Relaxed structures from a DFT study of Si on Hf's site next to W on Hf's site in HfZrO4 (Pc)

They can include metastable forms and reference structures, such as a clean host or a free molecule. Learned potentials proposed many of the starting structures, and made any amorphous part.

A periodic cell (Hf22O96SiWZr24, net moment 2 μB), relaxed in HSE06:
144
Lattice="-5.2703 -10.0914 5.0721 -5.2277 5.0457 -10.1443 5.2845 -5.0457 -10.1443" pbc="T T T"
Zr -0.087 -1.199 -17.724
O -1.669 -5.145 -16.681
O -1.361 0.064 -16.434
O -0.63 -2.454 -15.867
W -2.394 -6.174 -15.198
Hf -2.399 -1.25 -15.171
Si 0.347 -3.645 -15.131
O -0.957 -4.73 -14.248
O -3.755 -5.224 -13.949
O -3.764 -0.2 -13.939
O -1.126 0.149 -13.921
O 0.703 -2.913 -13.577
O -1.853 -7.142 -13.485
O -4.501 -7.902 -13.378
O -4.518 -2.861 -13.42
O -1.895 -2.156 -13.359
Zr -0.071 -6.13 -12.798
Zr -2.729 -8.862 -12.669
Zr -5.385 -6.23 -12.657
Zr 2.547 -3.88 -12.671
Zr -2.76 -3.838 -12.684
Zr -0.1 -1.212 -12.654
Zr -2.731 1.167 -12.662
O -1.362 -4.855 -11.516
O -4.008 -10.278 -11.375
O -1.389 -9.905 -11.392
O -4.016 -5.219 -11.401
O 1.247 -5.222 -11.404
O 3.873 -4.874 -11.375
O -4.007 -0.193 -11.357
O -1.381 0.173 -11.38
O 1.884 -2.809 -10.957
O -3.32 -7.894 -10.872
O -5.966 -7.279 -10.885
O -0.7 -7.232 -10.95
O -3.318 -2.854 -10.872
O -5.965 -2.212 -10.911
O -0.703 -2.197 -10.868
O -3.318 2.206 -10.888
Hf 0.181 -8.882 -10.153
Hf -2.403 -6.209 -10.184
Hf -2.424 -11.24 -10.107
Hf -5.051 -8.923 -10.117
Hf 2.84 -6.231 -10.115
Hf -5.061 -3.857 -10.114
Hf 0.216 -3.864 -10.145
Hf -2.429 -1.17 -10.103
Hf -5.045 1.176 -10.123
O -1.174 -9.904 -8.865
O -3.789 -5.229 -8.879
O 1.47 -5.204 -8.874
O -6.404 -4.897 -8.856
O -1.171 -4.869 -8.928
O -6.414 0.192 -8.905
O -3.792 -10.269 -8.842
O 4.104 -4.874 -8.837
O -3.787 -0.184 -8.756
O -1.171 0.177 -8.842
O 0.703 -7.884 -8.366
O -1.905 -7.221 -8.379
O 0.749 -2.855 -8.351
O -4.535 -2.85 -8.352
O -7.128 -2.219 -8.41
O -1.877 -2.202 -8.351
O -4.511 2.225 -8.377
O -1.904 -12.276 -8.336
O -4.533 -7.909 -8.34
O -7.138 -7.254 -8.336
O 3.366 -7.22 -8.308
Zr -0.141 -11.265 -7.58
Zr -2.767 -8.882 -7.586
Zr 2.458 -8.909 -7.602
Zr -5.386 -6.233 -7.579
Zr -0.147 -6.215 -7.611
Zr 2.508 -3.879 -7.571
Zr -2.794 -3.849 -7.624
Zr -0.151 -1.192 -7.582
Zr -7.997 -3.813 -7.549
Zr -5.436 -1.137 -7.526
Zr -2.839 1.221 -7.492
O -4.046 -10.261 -6.309
O 1.128 -10.264 -6.293
O -1.443 -9.909 -6.311
O -9.279 -5.204 -6.281
O -4.029 -5.187 -6.322
O 1.224 -5.237 -6.326
O -6.662 -4.881 -6.308
O -1.413 -4.848 -6.347
O -1.517 0.125 -6.289
O -4.424 0.184 -6.186
O -3.402 -2.735 -5.871
O -0.75 -12.299 -5.795
O -3.36 -7.871 -5.807
O 1.899 -7.904 -5.799
O -5.971 -7.235 -5.764
O -0.731 -7.242 -5.83
O 1.934 -2.864 -5.792
O -8.619 -2.807 -5.761
O -6.033 -2.233 -5.804
O -0.695 -2.217 -5.78
O -3.418 2.204 -5.657
Hf -2.459 -11.268 -5.058
Hf 0.157 -8.915 -5.058
Hf -2.443 -6.212 -5.072
Hf -5.086 -3.855 -5.061
Hf 0.204 -3.888 -5.062
Hf 0.194 -13.93 -5.034
Hf -5.085 -8.92 -5.042
Hf -7.71 -6.225 -5.037
Hf -2.406 -1.228 -4.97
O -3.812 -10.262 -3.775
O -1.186 -9.924 -3.784
O -9.057 -5.202 -3.759
O -3.815 -5.212 -3.801
O -1.179 -4.881 -3.81
O -6.44 -4.849 -3.782
O -3.718 -0.186 -3.767
O -1.123 0.155 -3.761
O -1.912 -12.3 -3.281
O -4.549 -7.902 -3.257
O -1.915 -7.237 -3.288
O 0.739 -2.874 -3.268
O -4.508 -2.823 -3.302
O -7.204 -7.224 -3.217
O -1.86 -2.218 -3.243
Zr -2.786 -8.897 -2.505
Zr -5.419 -6.235 -2.515
Zr -0.153 -6.233 -2.52
Zr -2.785 -3.878 -2.511
Zr -0.094 -1.195 -2.484
O -4.058 -5.216 -1.258
O -1.408 -4.869 -1.27
O -4.082 -10.264 -1.222
O -1.436 -9.93 -1.237
O -3.372 -7.879 -0.728
O -6.025 -7.275 -0.733
O -3.338 -2.858 -0.714
O -0.711 -2.2 -0.704
Hf -2.456 -11.271 0.039
Hf -5.076 -8.901 0.047
Hf -2.448 -6.213 0.016
O -3.788 -10.253 1.316
O -3.84 -5.226 1.271
O -4.55 -7.895 1.816

A periodic cell (Hf22O96SiWZr24, charge +2), relaxed in DD-r2SCAN (20.5% exact exchange):
144
Lattice="-5.2573 -10.0683 5.0593 -5.2122 5.0342 -10.1186 5.2723 -5.0342 -10.1186" pbc="T T T"
Zr -0.078 -1.172 -17.733
O -1.71 -5.161 -16.509
O -1.354 0.077 -16.414
O -0.607 -2.399 -15.935
Si 0.569 -3.366 -15.337
W -2.448 -6.148 -15.152
Hf -2.409 -1.218 -15.14
O -3.745 -5.32 -13.975
O -1.274 -4.931 -14.04
O -3.755 -0.218 -13.897
O -1.125 0.138 -13.904
O 0.716 -2.947 -13.727
O -1.941 -7.183 -13.486
O -4.501 -2.916 -13.381
O -1.863 -2.182 -13.36
O -4.535 -7.925 -13.342
Zr -0.103 -6.151 -12.743
Zr -2.72 -3.873 -12.676
Zr 2.523 -3.903 -12.667
Zr -2.746 -8.873 -12.636
Zr -5.403 -6.25 -12.618
Zr -0.097 -1.216 -12.636
Zr -2.722 1.174 -12.629
O -3.989 -10.241 -11.368
O -1.347 -9.851 -11.374
O -3.994 -5.224 -11.413
O 1.234 -5.206 -11.367
O 3.855 -4.86 -11.361
O -1.35 -4.837 -11.431
O -1.362 0.169 -11.371
O -3.986 -0.185 -11.325
O 1.848 -2.779 -11.001
O -5.969 -7.27 -10.859
O -0.702 -7.215 -10.911
O -5.946 -2.206 -10.854
O -0.707 -2.196 -10.871
O -3.32 2.223 -10.868
O -3.316 -7.878 -10.839
O -3.31 -2.855 -10.849
Hf -2.356 -11.135 -10.085
Hf -5.04 -8.908 -10.104
Hf 0.203 -8.858 -10.133
Hf -2.407 -6.197 -10.147
Hf 2.808 -6.205 -10.109
Hf -5.035 -3.859 -10.119
Hf 0.196 -3.859 -10.121
Hf -2.427 -1.18 -10.105
Hf -5.04 1.172 -10.087
O -3.801 -5.209 -8.87
O 1.445 -5.2 -8.85
O -1.188 -4.84 -8.884
O 4.065 -4.848 -8.852
O -3.781 -10.253 -8.834
O -1.161 -9.856 -8.844
O -6.42 -4.856 -8.849
O -6.392 0.205 -8.791
O -1.182 0.197 -8.837
O -3.786 -0.206 -8.74
O -1.888 -12.258 -8.351
O -4.478 2.22 -8.367
O -4.527 -7.889 -8.326
O 0.713 -7.874 -8.322
O -7.124 -7.213 -8.317
O -1.902 -7.19 -8.348
O 3.347 -7.187 -8.301
O -4.547 -2.841 -8.323
O 0.737 -2.847 -8.344
O -7.096 -2.177 -8.297
O -1.882 -2.184 -8.343
Zr -0.152 -11.251 -7.574
Zr -2.767 -8.852 -7.567
Zr 2.443 -8.847 -7.591
Zr -5.362 -6.209 -7.572
Zr -0.158 -6.183 -7.594
Zr -7.955 -3.868 -7.629
Zr 2.48 -3.87 -7.551
Zr -2.788 -3.83 -7.604
Zr -0.154 -1.192 -7.57
Zr -2.754 1.212 -7.589
Zr -5.385 -1.155 -7.467
O -4.036 -10.225 -6.309
O -1.433 -9.893 -6.306
O -4.011 -5.159 -6.302
O 1.219 -5.236 -6.297
O -9.237 -5.1 -6.293
O -6.633 -4.796 -6.297
O -1.413 -4.828 -6.312
O -1.52 0.147 -6.278
O 1.14 -10.276 -6.235
O -4.427 0.293 -6.151
O -3.455 -2.661 -5.885
O -0.732 -12.279 -5.786
O 1.914 -7.91 -5.762
O -3.351 -7.847 -5.79
O -5.951 -7.195 -5.775
O -0.729 -7.224 -5.812
O 1.907 -2.862 -5.781
O -0.709 -2.219 -5.776
O -3.301 2.33 -5.809
O -8.519 -2.653 -5.661
O -6.017 -2.116 -5.626
Hf -2.473 -11.243 -5.063
Hf 0.12 -8.878 -5.053
Hf -7.673 -6.19 -5.05
Hf -2.439 -6.194 -5.051
Hf 0.136 -13.919 -5.016
Hf -5.067 -8.888 -5.045
Hf 0.185 -3.882 -5.037
Hf -5.067 -3.844 -5.02
Hf -2.392 -1.221 -4.948
O -3.813 -10.241 -3.787
O -1.184 -9.914 -3.785
O -9.053 -5.201 -3.789
O -3.808 -5.201 -3.796
O -1.174 -4.883 -3.775
O -6.437 -4.84 -3.786
O -1.128 0.156 -3.759
O -3.714 -0.291 -3.71
O -1.934 -12.275 -3.292
O -7.146 -7.197 -3.269
O -1.899 -7.228 -3.273
O 0.736 -2.876 -3.259
O -4.527 -7.887 -3.247
O -4.526 -2.871 -3.238
O -1.839 -2.234 -3.24
Zr -2.778 -8.885 -2.501
Zr -5.378 -6.209 -2.519
Zr -0.139 -6.243 -2.498
Zr -2.76 -3.882 -2.488
Zr -0.095 -1.199 -2.475
O -4.079 -10.235 -1.233
O -1.426 -9.918 -1.241
O -4.014 -5.221 -1.238
O -1.388 -4.858 -1.219
O -3.334 -7.882 -0.676
O -5.964 -7.221 -0.728
O -3.324 -2.855 -0.697
O -0.705 -2.176 -0.688
Hf -2.467 -11.259 0.018
Hf -5.076 -8.873 0.035
Hf -2.436 -6.205 0.051
O -3.802 -10.258 1.282
O -3.829 -5.211 1.292
O -4.519 -7.893 1.84

A periodic cell (Hf22O96SiWZr24, charge +1, net moment 1 μB), relaxed in DD-r2SCAN (20.5% exact exchange):
144
Lattice="-5.2573 -10.0683 5.0593 -5.2122 5.0342 -10.1186 5.2723 -5.0342 -10.1186" pbc="T T T"
Zr -0.085 -1.166 -17.742
O -1.705 -5.185 -16.537
O -1.354 0.077 -16.414
O -0.607 -2.399 -15.935
Si 0.568 -3.366 -15.337
W -2.424 -6.187 -15.138
Hf -2.407 -1.221 -15.135
O -1.289 -4.885 -13.976
O -3.805 -5.316 -13.935
O -3.754 -0.21 -13.901
O -1.121 0.142 -13.903
O 0.718 -2.94 -13.729
O -1.925 -7.189 -13.484
O -4.526 -7.923 -13.351
O -4.501 -2.898 -13.381
O -1.871 -2.171 -13.349
Zr -0.111 -6.133 -12.74
Zr -2.731 -3.897 -12.693
Zr 2.525 -3.898 -12.665
Zr -2.749 -8.878 -12.638
Zr -5.392 -6.23 -12.638
Zr -0.105 -1.223 -12.637
Zr -2.72 1.17 -12.63
O -3.991 -10.24 -11.37
O -1.349 -9.851 -11.373
O -3.995 -5.226 -11.391
O 1.235 -5.201 -11.364
O 3.86 -4.859 -11.368
O -1.355 -4.834 -11.406
O -1.367 0.162 -11.372
O -3.991 -0.19 -11.329
O 1.836 -2.778 -11.004
O -5.962 -7.267 -10.86
O -0.701 -7.211 -10.904
O -5.945 -2.203 -10.859
O -0.705 -2.194 -10.861
O -3.312 2.201 -10.858
O -3.311 -7.881 -10.839
O -3.312 -2.857 -10.834
Hf -2.356 -11.137 -10.082
Hf -5.04 -8.901 -10.106
Hf 0.205 -8.853 -10.129
Hf -2.409 -6.196 -10.139
Hf 2.816 -6.202 -10.104
Hf -5.036 -3.855 -10.111
Hf 0.191 -3.863 -10.116
Hf -2.434 -1.188 -10.107
Hf -5.044 1.17 -10.092
O -3.796 -5.213 -8.859
O -1.183 -4.845 -8.87
O 4.07 -4.842 -8.855
O -3.779 -10.253 -8.835
O -1.156 -9.859 -8.841
O 1.45 -5.196 -8.85
O -6.412 -4.864 -8.848
O -6.396 0.206 -8.807
O -1.189 0.198 -8.837
O -3.79 -0.209 -8.742
O -1.896 -12.256 -8.352
O -4.482 2.219 -8.369
O -4.526 -7.89 -8.326
O 0.716 -7.87 -8.328
O -7.125 -7.22 -8.319
O -1.902 -7.194 -8.34
O 3.349 -7.189 -8.301
O -4.544 -2.849 -8.314
O 0.738 -2.846 -8.339
O -7.099 -2.187 -8.333
O -1.881 -2.185 -8.339
Zr -0.142 -11.249 -7.562
Zr -2.768 -8.856 -7.566
Zr 2.448 -8.867 -7.576
Zr -5.367 -6.206 -7.574
Zr -0.151 -6.192 -7.586
Zr 2.49 -3.865 -7.553
Zr -7.971 -3.84 -7.588
Zr -2.787 -3.833 -7.6
Zr -0.156 -1.19 -7.571
Zr -2.76 1.21 -7.593
Zr -5.402 -1.155 -7.471
O -4.045 -10.226 -6.311
O 1.117 -10.234 -6.265
O -1.449 -9.895 -6.304
O -9.242 -5.158 -6.292
O -4.009 -5.168 -6.3
O 1.222 -5.23 -6.299
O -6.632 -4.832 -6.302
O -1.409 -4.827 -6.308
O -1.524 0.145 -6.284
O -4.424 0.288 -6.145
O -3.433 -2.681 -5.872
O -0.763 -12.276 -5.787
O -3.351 -7.852 -5.785
O 1.915 -7.897 -5.761
O -5.954 -7.211 -5.778
O -0.727 -7.226 -5.806
O 1.914 -2.858 -5.776
O -8.589 -2.729 -5.771
O -0.702 -2.211 -5.77
O -3.303 2.33 -5.811
O -6.014 -2.175 -5.686
Hf -2.482 -11.243 -5.065
Hf -7.677 -6.201 -5.054
Hf -2.435 -6.197 -5.051
Hf 0.17 -13.9 -5.043
Hf -5.074 -8.894 -5.047
Hf 0.131 -8.895 -5.046
Hf -5.07 -3.851 -5.027
Hf 0.189 -3.879 -5.039
Hf -2.398 -1.218 -4.95
O -3.828 -10.247 -3.786
O -1.213 -9.897 -3.788
O -9.05 -5.205 -3.79
O -3.806 -5.206 -3.792
O -1.174 -4.879 -3.78
O -6.437 -4.846 -3.786
O -1.132 0.158 -3.767
O -3.715 -0.285 -3.708
O -1.934 -12.265 -3.288
O -4.533 -7.889 -3.253
O -7.148 -7.201 -3.267
O -1.907 -7.22 -3.268
O -4.531 -2.862 -3.25
O 0.734 -2.877 -3.255
O -1.843 -2.231 -3.244
Zr -2.781 -8.887 -2.509
Zr -5.379 -6.211 -2.519
Zr -0.142 -6.241 -2.503
Zr -2.769 -3.876 -2.494
Zr -0.097 -1.197 -2.485
O -4.075 -10.236 -1.235
O -1.423 -9.91 -1.245
O -4.021 -5.214 -1.242
O -1.394 -4.855 -1.228
O -3.342 -7.874 -0.7
O -5.97 -7.223 -0.734
O -3.326 -2.848 -0.705
O -0.707 -2.181 -0.694
Hf -2.458 -11.248 0.021
Hf -5.072 -8.873 0.031
Hf -2.438 -6.204 0.039
O -3.8 -10.248 1.286
O -3.824 -5.211 1.283
O -4.535 -7.888 1.809

A periodic cell (Hf22O96SiWZr24, net moment 2 μB), relaxed in DD-r2SCAN (20.5% exact exchange):
144
Lattice="-5.2573 -10.0683 5.0593 -5.2122 5.0342 -10.1186 5.2723 -5.0342 -10.1186" pbc="T T T"
Zr -0.087 -1.168 -17.738
O -1.638 -5.095 -16.545
O -1.356 0.077 -16.408
O -0.595 -2.392 -15.922
Si 0.571 -3.375 -15.33
W -2.428 -6.189 -15.115
Hf -2.406 -1.227 -15.132
O -3.853 -5.276 -13.923
O -1.264 -4.868 -13.948
O -3.751 -0.204 -13.905
O -1.118 0.141 -13.899
O 0.727 -2.938 -13.724
O -1.889 -7.218 -13.437
O -4.498 -2.879 -13.387
O -4.526 -7.918 -13.347
O -1.87 -2.17 -13.344
Zr -0.122 -6.134 -12.731
Zr -2.731 -3.91 -12.699
Zr 2.525 -3.898 -12.656
Zr -2.746 -8.872 -12.642
Zr -5.39 -6.216 -12.645
Zr -0.105 -1.229 -12.637
Zr -2.716 1.167 -12.631
O -3.995 -10.242 -11.363
O -1.347 -9.849 -11.375
O -3.994 -5.229 -11.38
O 1.235 -5.198 -11.352
O 3.861 -4.863 -11.367
O -1.359 -4.831 -11.389
O -1.368 0.155 -11.372
O -3.991 -0.198 -11.334
O 1.834 -2.777 -10.997
O -5.959 -7.264 -10.859
O -0.694 -7.203 -10.874
O -5.944 -2.203 -10.867
O -0.702 -2.194 -10.855
O -3.305 -7.888 -10.823
O -3.309 -2.859 -10.831
O -3.302 2.181 -10.848
Hf -2.358 -11.134 -10.084
Hf -5.041 -8.899 -10.105
Hf 0.213 -8.851 -10.123
Hf -2.409 -6.197 -10.132
Hf 2.819 -6.206 -10.095
Hf 0.189 -3.868 -10.11
Hf -5.035 -3.849 -10.102
Hf -2.438 -1.192 -10.105
Hf -5.043 1.167 -10.102
O -3.794 -5.215 -8.853
O -6.404 -4.87 -8.851
O -1.181 -4.847 -8.861
O -3.78 -10.254 -8.832
O -1.16 -9.855 -8.842
O 1.454 -5.194 -8.844
O 4.067 -4.844 -8.845
O -6.4 0.202 -8.846
O -1.191 0.197 -8.838
O -3.791 -0.206 -8.745
O -7.112 -2.185 -8.353
O -4.487 2.212 -8.367
O -1.903 -12.253 -8.35
O -4.53 -7.893 -8.321
O 0.711 -7.869 -8.33
O -7.128 -7.224 -8.321
O -1.911 -7.189 -8.324
O 3.353 -7.195 -8.298
O -4.543 -2.846 -8.316
O 0.738 -2.848 -8.331
O -1.879 -2.183 -8.335
Zr -0.141 -11.247 -7.565
Zr -2.769 -8.857 -7.565
Zr 2.471 -8.9 -7.562
Zr -5.371 -6.204 -7.573
Zr -0.146 -6.201 -7.581
Zr 2.495 -3.864 -7.55
Zr -7.982 -3.814 -7.553
Zr -2.792 -3.83 -7.597
Zr -0.154 -1.188 -7.57
Zr -2.762 1.207 -7.593
Zr -5.436 -1.133 -7.467
O -4.044 -10.228 -6.311
O 1.122 -10.237 -6.291
O -1.447 -9.894 -6.305
O -9.249 -5.207 -6.29
O -4.014 -5.169 -6.299
O 1.221 -5.223 -6.298
O -6.638 -4.858 -6.307
O -1.411 -4.822 -6.307
O -1.511 0.151 -6.287
O -4.374 0.272 -6.126
O -3.416 -2.694 -5.86
O -0.768 -12.275 -5.785
O -3.352 -7.856 -5.78
O 1.909 -7.889 -5.761
O -5.957 -7.222 -5.779
O -0.728 -7.223 -5.799
O 1.918 -2.853 -5.772
O -8.614 -2.821 -5.772
O -6.02 -2.215 -5.754
O -0.698 -2.2 -5.767
O -3.303 2.333 -5.81
Hf -2.48 -11.242 -5.066
Hf -7.683 -6.206 -5.054
Hf -2.435 -6.195 -5.055
Hf 0.185 -13.903 -5.048
Hf -5.077 -8.897 -5.049
Hf 0.144 -8.905 -5.049
Hf 0.189 -3.872 -5.043
Hf -5.081 -3.842 -5.035
Hf -2.41 -1.204 -4.956
O -3.835 -10.252 -3.786
O -1.232 -9.884 -3.792
O -9.053 -5.212 -3.784
O -3.805 -5.212 -3.793
O -6.435 -4.858 -3.793
O -1.173 -4.876 -3.789
O -1.136 0.164 -3.771
O -3.709 -0.287 -3.69
O -1.935 -12.259 -3.286
O -4.54 -7.894 -3.253
O -7.15 -7.204 -3.26
O -1.916 -7.213 -3.265
O -4.524 -2.861 -3.26
O 0.734 -2.88 -3.25
O -1.844 -2.23 -3.256
Zr -2.783 -8.886 -2.515
Zr -5.379 -6.209 -2.522
Zr -0.143 -6.238 -2.512
Zr -2.772 -3.872 -2.507
Zr -0.102 -1.196 -2.494
O -4.068 -10.238 -1.236
O -1.422 -9.905 -1.248
O -4.02 -5.21 -1.25
O -1.393 -4.852 -1.247
O -3.346 -7.871 -0.712
O -5.969 -7.218 -0.73
O -3.324 -2.845 -0.712
O -0.709 -2.187 -0.699
Hf -2.454 -11.238 0.026
Hf -5.068 -8.872 0.029
Hf -2.44 -6.199 0.021
O -3.799 -10.24 1.289
O -3.827 -5.215 1.27
O -4.546 -7.887 1.803

A periodic cell (Hf22O96SiWZr24, charge +2), relaxed in r2SCAN:
144
Lattice="-5.2808 -10.1022 5.078 -5.2348 5.0511 -10.1561 5.2962 -5.0511 -10.1561" pbc="T T T"
Zr -0.077 -1.176 -17.801
O -1.719 -5.178 -16.572
O -1.363 0.079 -16.472
O -0.613 -2.406 -15.992
Si 0.57 -3.377 -15.392
W -2.454 -6.173 -15.204
Hf -2.418 -1.222 -15.198
O -1.27 -4.94 -14.09
O -3.76 -5.339 -14.025
O -1.124 0.142 -13.953
O -3.765 -0.221 -13.948
O 0.716 -2.957 -13.772
O -1.947 -7.208 -13.53
O -4.556 -7.953 -13.393
O -4.524 -2.928 -13.43
O -1.874 -2.188 -13.411
Zr -0.099 -6.171 -12.791
Zr -2.758 -8.906 -12.685
Zr -5.426 -6.271 -12.667
Zr -2.73 -3.886 -12.725
Zr 2.538 -3.916 -12.715
Zr -0.096 -1.221 -12.686
Zr -2.732 1.178 -12.679
O -4.014 -5.242 -11.452
O -1.359 -4.853 -11.469
O -4.009 -10.277 -11.406
O -1.355 -9.883 -11.413
O 1.238 -5.223 -11.406
O 3.87 -4.877 -11.4
O -4.006 -0.187 -11.363
O -1.371 0.171 -11.409
O 1.86 -2.789 -11.037
O -3.33 -7.903 -10.877
O -5.994 -7.297 -10.898
O -0.703 -7.24 -10.945
O -3.323 -2.862 -10.887
O -5.971 -2.216 -10.893
O -0.709 -2.206 -10.909
O -3.335 2.234 -10.907
Hf 0.206 -8.888 -10.174
Hf -2.416 -6.218 -10.188
Hf -5.055 -3.872 -10.16
Hf 0.198 -3.872 -10.161
Hf -2.365 -11.172 -10.123
Hf -5.061 -8.938 -10.144
Hf 2.822 -6.226 -10.148
Hf -2.437 -1.184 -10.145
Hf -5.062 1.175 -10.126
O -3.792 -10.289 -8.866
O -1.161 -9.887 -8.876
O -3.813 -5.23 -8.903
O 1.456 -5.22 -8.884
O -6.443 -4.871 -8.882
O -1.189 -4.852 -8.917
O 4.087 -4.861 -8.884
O -1.182 0.201 -8.869
O -3.798 -0.21 -8.773
O -6.416 0.209 -8.823
O -1.899 -12.297 -8.382
O -4.551 -7.917 -8.358
O 0.713 -7.902 -8.355
O -1.915 -7.211 -8.379
O -4.57 -2.853 -8.354
O 0.736 -2.859 -8.375
O -1.893 -2.188 -8.374
O -4.503 2.224 -8.398
O -7.159 -7.236 -8.349
O 3.359 -7.208 -8.333
O -7.13 -2.182 -8.329
Zr -7.988 -3.883 -7.662
Zr -0.151 -11.288 -7.606
Zr -2.778 -8.881 -7.598
Zr 2.453 -8.874 -7.621
Zr -5.384 -6.23 -7.603
Zr -0.158 -6.203 -7.627
Zr 2.493 -3.883 -7.582
Zr -2.8 -3.844 -7.636
Zr -0.153 -1.195 -7.6
Zr -2.765 1.215 -7.618
Zr -5.406 -1.158 -7.497
O -4.059 -10.26 -6.329
O 1.134 -10.302 -6.262
O -1.446 -9.926 -6.326
O 1.221 -5.255 -6.318
O -4.031 -5.178 -6.323
O -9.28 -5.118 -6.315
O -6.665 -4.81 -6.317
O -1.422 -4.842 -6.333
O -1.529 0.148 -6.297
O -4.45 0.292 -6.174
O -3.467 -2.67 -5.903
O -0.734 -12.323 -5.805
O -3.366 -7.871 -5.809
O 1.922 -7.932 -5.781
O -0.734 -7.25 -5.834
O -5.977 -7.222 -5.795
O 1.917 -2.869 -5.8
O -0.709 -2.229 -5.794
O -3.316 2.339 -5.827
O -8.563 -2.663 -5.683
O -6.038 -2.128 -5.646
Hf -2.483 -11.281 -5.084
Hf -5.09 -8.918 -5.066
Hf 0.12 -8.906 -5.075
Hf -7.706 -6.211 -5.072
Hf -2.448 -6.214 -5.074
Hf 0.187 -3.896 -5.058
Hf 0.136 -13.967 -5.038
Hf -5.086 -3.859 -5.04
Hf -2.399 -1.227 -4.969
O -3.825 -10.278 -3.801
O -1.185 -9.944 -3.799
O -9.089 -5.222 -3.803
O -3.82 -5.221 -3.811
O -6.461 -4.855 -3.799
O -1.174 -4.898 -3.789
O -1.127 0.159 -3.771
O -3.726 -0.294 -3.726
O -1.947 -12.313 -3.303
O -4.552 -7.916 -3.259
O -7.182 -7.22 -3.282
O -1.912 -7.249 -3.286
O 0.735 -2.889 -3.272
O -1.85 -2.24 -3.252
O -4.549 -2.883 -3.249
Zr -2.788 -8.915 -2.513
Zr -0.138 -6.265 -2.509
Zr -5.401 -6.231 -2.531
Zr -2.771 -3.896 -2.5
Zr -0.093 -1.205 -2.486
O -4.1 -10.269 -1.235
O -1.435 -9.95 -1.242
O -4.035 -5.24 -1.241
O -1.397 -4.874 -1.22
O -3.349 -7.906 -0.677
O -5.991 -7.247 -0.729
O -3.339 -2.862 -0.699
O -0.709 -2.186 -0.689
Hf -2.477 -11.297 0.014
Hf -5.097 -8.903 0.032
Hf -2.445 -6.226 0.049
O -3.814 -10.297 1.286
O -3.841 -5.231 1.295
O -4.541 -7.922 1.845
